DFT results

[r²SCAN] Pd4AgSb in C2/m: calculated band gap = 0.0 eV
[r²SCAN] zircon GeO₄Th: distance to the next valence band = 0.00 eV
[r²SCAN+SOC] Br₄In₂RbTl in P2/m: r2SCAN gap with the coupling = 1.96 eV
[r²SCAN+U shifted to the HSE06 gap] Co₃MgNiO₈ in R-3m: calculated onset above band gap = 0.05 eV, onset of direct absorption at 10 per μm = 2.13 eV, direct absorption at 589 nm = 4.5 per μm, efficiency of an ideal solar cell 0.5 μm thick by direct absorption = 20.1 %
[r²SCAN] Cu2Au2Zn in C2/m: nearest neighbours (Au–Zn) = 2.64 Å, nearest neighbours (Cu–Au) = 2.65 Å
[r²SCAN+rVV10] C₁₂H₁₅NO₄ in P-1: volume = 8 Å³ per atom
[r²SCAN shifted to the HSE06 gap] alpha-Gd₂O₇Si₂: refractive index at 589 nm (at 36° from c) = 1.77, refractive index at 589 nm (at 19° from b) = 1.78, refractive index at 589 nm (at 37° from a) = 1.80
[r²SCAN+rVV10 shifted to the HSE06 gap] Cl₇InMg₂Rb₂ in I4/mmm: refractive index at long wavelengths = 1.76, electronic permittivity = 3.11, refractive index at 589 nm = 1.80, birefringence at long wavelengths = 0.003, birefringence at 589 nm = 0.004, Abbe number = 31
[r²SCAN+rVV10] ordered GaSe₀.₅S₀.₅ in P-3m1: electron density of states mass = 2.0 m_e, effective density of conduction states at 300 K = 7e+19 per cm³, distance to the next conduction band = 0.08 eV, hole mass = 0.47 m_e, hole density of states mass = 0.97 m_e, effective density of valence states at 300 K = 2.4e+19 per cm³
[r²SCAN] AgCa₂Mg₃ in P6₃/mmc: volume = 26 Å³ per atom
[r²SCAN] Ti₂Zn₃Zr₃ in Immm: magnetisation = 0.11 T, spin polarisation at Fermi level = 20 %
[r²SCAN+rVV10] As₂Bi₂Ca₅ in Cmce: states at the Fermi level per eV per atom of its element (Ca 3d) = 0.15, states at the Fermi level per eV per atom of its element (Bi 6s) = 0.010, states at the Fermi level per eV per atom of its element (Bi 6p) = 1.00, states at the Fermi level per eV per atom of its element (As 4s) = 0.006, states at the Fermi level per eV per atom of its element (As 4p) = 0.25
[r²SCAN] Ta3V in Cmcm: calculated band gap with spin-orbit coupling = 0.00 eV
[r²SCAN+rVV10] C₂Y₃ in P-3m1: bulk modulus = 58 GPa
[r²SCAN] C₂GeTa₃ in P6₃/mmc: mean Bader basin volume (Ta) = 12.3 Å³, mean Bader basin volume (Ge) = 19.0 Å³, mean Bader basin volume (C) = 11.2 Å³
[r²SCAN+U] F₅MnV in Immm: quadrupole coupling size (V) = 12.8 MHz, highest NQR line (V) = 2.75 MHz
[r²SCAN] Ti4Co2Zn5 in P2/m: mean Bader basin volume (Ti) = 11.0 Å³, mean Bader basin volume (Co) = 15.3 Å³, mean Bader basin volume (Zn) = 17.3 Å³
[r²SCAN] HfZr2TaN4 in P2/m: states at the Fermi level per eV per atom of its element (Hf 5d) = 0.35, states at the Fermi level per eV per atom of its element (Zr 4d) = 0.53, states at the Fermi level per eV per atom of its element (Ta 5d) = 0.74, states at the Fermi level per eV per atom of its element (N 2p) = 0.12
[r²SCAN] MgSn4 in I4/mmm: reflectance (450 nm) = 57 %, reflectance (550 nm) = 65 %, reflectance (633 nm) = 60 %, reflectance (650 nm) = 60 %
[r²SCAN] AgGa₃Y₂ in P6₃/mmc: width of hyperbolic range = 0.00 eV, mean interband ε2 from 800 to 2500 nm = 34
[r²SCAN] LaMgNi2 in P63/mmc: interband ε2 (3 eV) = 11, interband ε2 (5 eV) = 5.6
[HSE06] K₂NpO₅Tl in Immm: calculated band gap = 2.8 eV
[r²SCAN] Ge₃La₂Pd₃ in Pmmn: mean interband ε2 from 800 to 2500 nm = 27
[r²SCAN shifted to the HSE06 gap] B₃LaMgO₇ in Cmme: refractive index at long wavelengths = 1.79, electronic permittivity = 3.20, refractive index at 589 nm = 1.81, birefringence at long wavelengths = 0.030, birefringence at 589 nm = 0.032, Abbe number = 69